* tetragonal CuBiOTe (P4/nmm, tetragonal), (100) slab, 8.0 Å film: GGA-PBEsol ionization energy 3.80 eV
* trigonal Sn₂GeSTe₂ (P3m1, trigonal), (112̄0) slab, 8.4 Å film: GGA-PBE ionization energy 4.55 eV
* Ge3Si (Imm2), (010) surface, 19.6 Å film, hydrogen-capped: HSE06@PBE ionization energy 4.43 eV
* monoclinic aluminum monoselenide (C2/m, monoclinic), 2D slab, 4 layers: rev-vdW-DF2 ionization energy 5.12 eV
* rhombohedral InGaSe₂ (R3m, rhombohedral), 2D slab, 1 layer: PBE+D3 (remark: doubtful) ionization energy 5.86 eV
* orthorhombic alumina (Pnnm, orthorhombic), (010) slab, 19.4 Å film: HSE06@PBE ionization energy 8.82 eV
* silicon, (001) slab, 9.6 Å film, hydrogen-capped: AM05 ionization energy 5.01 eV
* rock-salt cadmium selenide, (110) slab, 4.0 Å film: GGA-PBEsol ionization energy 5.16 eV; vs experiment: CdSe (wurtzite, P63mc): ionisation energy = 6.62 eV ((110) face, photothreshold)
* monoclinic InGa₂Se₂S (Cm, monoclinic), 2D slab, 1 layer: GGA-PBE (remark: doubtful) ionization energy 5.68 eV
* trigonal Al₃SbAs₂ (P3m1, trigonal), (112̄0) slab, 8.3 Å film: GGA-PBE ionization energy 5.10 eV
* trigonal GaAlN₂ (P3m1, trigonal), (112̄0) slab, 6.3 Å film: GGA-PBE ionization energy 5.83 eV
* In2SeS (R3m), sheet, 4 layers: PBE+D3(BJ) (remark: doubtful) ionization energy 5.28 eV